First-principles data

reaction Ru(C2H5)(Cp)* → Ru(C2H5)* + (Cp)* on Ru(0001) / optB88-vdW//rev-vdW-DF2 (remark: the same calculation in rev-vdW-DF2 missed its lab check) / intrinsic activation energy of the surface step, from the adsorbed reactant 0.32 eV